Calculated properties

Compound	System	Functional	Remark	Result
S substituting for Si at the coincidence interface of tetragonal MoSi2(110) with Ru(0001)	one solute atom per 1.24 nm², matched at 7:19 surface cells, rotated by 4.2°, Ru strained by 1.6% and 1.3%	RPBE	not checked against measurements; an idealized interface, with no sites tried inside the Ru	minimum segregation energy over all sites, relative to a substitutional site in bulk MoSi2 (negative if bound) -1.10 eV
Al_Mo at the (114)[1-10] symmetric tilt grain boundary in C11b MoSi2	Mo substitutional site, 0.5 Å off the boundary plane, 1 solute/0.81 nm²	r²SCAN	not checked against measurements	segregation energy relative to a substitutional site in bulk MoSi2 (negative = favorable segregation) -1.33 eV
Al_Mo substitution at the coincidence-site-lattice interface between tetragonal MoSi2(110) and β-Si3N4(0001)	most compressed Mo site substituted (one solute per 0.53 nm²), 3:1 commensurate cells, misorientation 29.9°, Si3N4 strains 3.1% and 2.8%	r²SCAN	not checked against measurements; an idealized interface, with no sites tried inside the Si3N4	segregation energy relative to a substitutional site in bulk MoSi2 (negative = favorable segregation) -3.04 eV
substitutional As on Si sites at the MoSi2(110)/TiN(111) interface (tetragonal MoSi2, N-terminated TiN)	solute substitution for Si at a distance of 1.8 Å from the interface plane, one solute per 0.71 nm², 4:9 surface-cell coincidence, 0.1° rotation, strain on TiN 0.9% and 0.6%	r²SCAN	not checked against measurements; an idealized interface, with no sites tried inside the TiN	segregation energy relative to a substitutional site in bulk MoSi2 (negative = favorable segregation) -0.48 eV